Simulation summary

With DD-r²SCAN, we obtain for a defect pair of a substitutional Zn atom and a substitutional Zn atom (ZnSi–ZnSi) in Si-I (net spin 1 μB at charge -1 and 0 μB at charge -2) (remark: such barriers missed their lab check, and real ones can be far lower) a classical e⁻ capture barrier (CCD curve crossing, q$_{initial}$ = -1) of 0.99 eV and a Marcus barrier height for electron trapping at the defect with charge -1 of 1.56 eV.
Calculations on a defect pair of the Ga vacancy and Ga-site Fe (VGa–FeGa) in wurtzite GaN (#186) (net spin 2 μB at charge 0 and 3 μB at charge -1) with HSE (remark: the spin is unsure; may be a broken-symmetry spin state; the carrier changes its orbital on the way; from an extrapolated curve; such barriers missed their lab check, and real ones can be far lower) yield a classical e⁻ capture barrier (CCD curve crossing, q$_{initial}$ = 0) of 0.92 eV and a classical activation energy for hole capture at charge -1, from the CC diagram of 0.91 eV.